Calculated properties

crystal; symmetry; case; method; ⁶⁷Zn electric quadrupole coupling e²qQ/h [MHz]; Voronoi spin population of the atom [electrons]
wurtzite ZnO; P6₃mc; Ag_{Zn}-V_{O} complex, charge +2, spin 1/2, about Cs symmetry, nucleus: Zn with 4 O at 1.96 to 1.98 Å, 3.52 Å from the atom with the most spin; PBEsol on HSE06 geometries; 2.68; 0.011